Ca2Rh3Pt (R-3m) (pressure: 5 GPa) was studied in PBEsol, where its volume equals 16.9 Å³/atom.